DFT results

formula	space group	case	measured	method	result
RbCu$_{2}$Br$_{3}$	#63	-	-	r2SCAN+rVV10	ρ 4.62 g/cm^3; energy above the lowest-energy combination of other phases -2 meV per atom; crystal binding energy relative to isolated atoms 3.15 eV/atom
NaWMoO$_{6}$	#216	-	-	PBE	ρ 5.76 g/cm^3; energy above the lowest-energy combination of other phases 19 meV per atom; crystal binding energy relative to isolated atoms 5.92 eV/atom; Fermi-level density of states 0.16 per eV per atom
cesium chromium trichloride (CsCrCl$_{3}$)	#9	-	-	r2SCAN+U	ρ 3.49 g/cm^3; energy above the lowest-energy combination of other phases -19 meV per atom
Y3Mg3Ga2Si	P-62m	-	-	r2SCAN	ρ 4.19 g/cm^3; energy above the lowest-energy combination of other phases 66 meV per atom; crystal binding energy relative to isolated atoms 3.63 eV/atom; Fermi-level density of states 0.61 per eV per atom
CsAuS$_{3}$	#14	-	-	PBEsol	ρ 4.91 g/cm^3
stannane (SnH$_{4}$)	#227	-	-	rev-vdW-DF2	ρ 3.54 g/cm^3; energy above the lowest-energy combination of other phases 253 meV per atom; Fermi-level density of states 0.07 per eV per atom
Cs$_{2}$BaEuI$_{6}$	#14	-	-	PBE	ρ 4.07 g/cm^3; energy above the lowest-energy combination of other phases 2 meV per atom; crystal binding energy relative to isolated atoms 2.99 eV/atom
Ba$_{3}$Er$_{4}$O$_{9}$	#146	-	-	PBE	ρ 7.53 g/cm^3; energy above the lowest-energy combination of other phases -4 meV per atom
Ba$_{2}$Sr(PO$_{4}$)$_{2}$	#160	-	-	r2SCAN+rVV10	ρ 5.08 g/cm^3; energy above the lowest-energy combination of other phases 16 meV per atom; crystal binding energy relative to isolated atoms 6.00 eV/atom
CsBaCrF$_{5}$	#139	-	-	r2SCAN+U+rVV10	ρ 4.85 g/cm^3
MnSO4	I41/amd	-	MnSO4 (α, Cmcm): density = 3.47 g/cm³ (X-ray density, from lattice constants)	PBE	ρ 3.57 g/cm^3; energy above the lowest-energy combination of other phases 65 meV per atom; crystal binding energy relative to isolated atoms 4.58 eV/atom
Mn$_{3}$Al$_{8}$O$_{18}$	#148	-	-	r2SCAN	ρ 4.43 g/cm^3; energy above the lowest-energy combination of other phases 43 meV per atom; crystal binding energy relative to isolated atoms 5.95 eV/atom
Cs$_{2}$Fe$_{2}$TiO$_{5}$	#113	-	-	r2SCAN+U	ρ 3.97 g/cm^3; energy above the lowest-energy combination of other phases 63 meV per atom
Sc$_{2}$PtCu	#225	-	-	PBE	ρ 8.21 g/cm^3; energy above the lowest-energy combination of other phases -29 meV per atom; crystal binding energy relative to isolated atoms 5.12 eV/atom; Fermi-level density of states 0.66 per eV per atom
SrMnO$_{2}$	#12	-	-	r2SCAN+U	ρ 5.24 g/cm^3
Ba$_{2}$RuO$_{3}$(BO$_{3}$)	#186	-	-	r2SCAN	ρ 5.86 g/cm^3; energy above the lowest-energy combination of other phases 56 meV per atom; crystal binding energy relative to isolated atoms 5.72 eV/atom
Ag3Sb	Pm-3m	-	Ag3Sb (dyscrasite, Pmm2): density = 9.76 g/cm³ (calculated from X-ray cell)	r2SCAN	ρ 9.59 g/cm^3; Fermi-level density of states 0.281 per eV per atom
CsCuTiSe3	Cmcm	-	-	r2SCAN	ρ 5.24 g/cm^3; crystal binding energy relative to isolated atoms 3.95 eV/atom; Fermi-level density of states 0.119 per eV per atom
Ca$_{2}$CoO$_{2}$Br$_{2}$	#156	-	-	r2SCAN+U+rVV10	ρ 4.07 g/cm^3; energy above the lowest-energy combination of other phases 185 meV per atom
Pd$_{2}$Au$_{7}$P	#38	non-spin-polarized	-	r2SCAN	ρ 15.99 g/cm^3; crystal binding energy relative to isolated atoms 3.64 eV/atom; Fermi-level density of states 0.31 per eV per atom
Tl$_{4}$CuHgO$_{4}$	#15	-	-	r2SCAN+rVV10	ρ 8.75 g/cm^3; energy above the lowest-energy combination of other phases 90 meV per atom; crystal binding energy relative to isolated atoms 3.17 eV/atom
NbSeBr	#12	-	-	r2SCAN	ρ 5.54 g/cm^3; energy above the lowest-energy combination of other phases 25 meV per atom; crystal binding energy relative to isolated atoms 4.50 eV/atom; Fermi-level density of states 0.23 per eV per atom
Ca$_{3}$La$_{2}$Pb$_{3}$	#193	-	-	r2SCAN	ρ 6.04 g/cm^3; energy above the lowest-energy combination of other phases 26 meV per atom; crystal binding energy relative to isolated atoms 3.57 eV/atom; Fermi-level density of states 0.15 per eV per atom
Sr$_{4}$AsS$_{2}$	#65	-	-	r2SCAN+rVV10	ρ 3.53 g/cm^3; energy above the lowest-energy combination of other phases 92 meV per atom; crystal binding energy relative to isolated atoms 4.24 eV/atom
Fe$_{2}$AlB$_{2}$	#127	-	-	PBE	ρ 5.97 g/cm^3; energy above the lowest-energy combination of other phases 27 meV per atom; crystal binding energy relative to isolated atoms 5.52 eV/atom; Fermi-level density of states 0.32 per eV per atom
pilsenite (Bi$_{4}$Te$_{3}$)	-	-	density = 8.45 g/cm³ (pilsenite)	PBE	ρ 8.09 g/cm^3; energy above the lowest-energy combination of other phases -8 meV per atom; crystal binding energy relative to isolated atoms 2.66 eV/atom; Fermi-level density of states 0.03 per eV per atom
La$_{3}$EuO$_{4}$Cl$_{4}$	#99	-	-	r2SCAN+D3	ρ 5.67 g/cm^3; energy above the lowest-energy combination of other phases 6 meV per atom
titanium monohydride (TiH)	#164	-	-	r2SCAN	ρ 4.18 g/cm^3; energy above the lowest-energy combination of other phases 57 meV per atom; crystal binding energy relative to isolated atoms 3.87 eV/atom; Fermi-level density of states 0.76 per eV per atom
Mn2FeCl6	Pnnm	-	-	r2SCAN	ρ 3.24 g/cm^3; energy above the lowest-energy combination of other phases 11 meV per atom; crystal binding energy relative to isolated atoms 3.53 eV/atom
gamma-In2Se3	P61	-	In2Se3 (phase not stated): density = 5.67 g/cm³ (300 K), cohesive energy = 3.05 eV per atom (heats of formation)	r2SCAN	ρ 5.18 g/cm^3; energy above the lowest-energy combination of other phases -24 meV per atom; crystal binding energy relative to isolated atoms 3.17 eV/atom
Sr$_{3}$Si$_{2}$O$_{7}$	#139	-	-	r2SCAN	ρ 5.39 g/cm^3; energy above the lowest-energy combination of other phases 250 meV per atom; crystal binding energy relative to isolated atoms 5.92 eV/atom
Lu$_{2}$InAl$_{2}$	#127	-	-	r2SCAN	ρ 7.78 g/cm^3; energy above the lowest-energy combination of other phases 45 meV per atom; crystal binding energy relative to isolated atoms 4.13 eV/atom; Fermi-level density of states 0.51 per eV per atom